Simulation summary

With DFT-LDA, we obtain for PdPtGe (#186) a theoretical band-gap energy of 0.00 eV.

With r2SCAN+rVV10, we obtain for Fe2I5Br (#8) (in the Ir2I5Br lattice) a largest local magnetic moment (spin contribution) of 3.844 Bohr magnetons.